DFT results

Q: What does OFR2 give for IrCoTa2Ge2 in Pmc2_1, No. 26 (remark: doubtful: it includes the strain energy of another functional's geometry)?
A: The energy relative to the composition-weighted average of TaCoGe and TaIrGe in their Pnma forms is -1.844 meV per atom.